DFT results

r2SCAN predicts that FeCu3 [P4/mmm] has an iron 3d occupation number per atom of 6.7, a centroid of the occupied Fe 3d PDOS (E$_F$ = 0) of -2.87 eV, a copper 3d occupation number per atom of 9.8 and a centroid of the occupied Cu 3d PDOS (E$_F$ = 0) of -3.11 eV.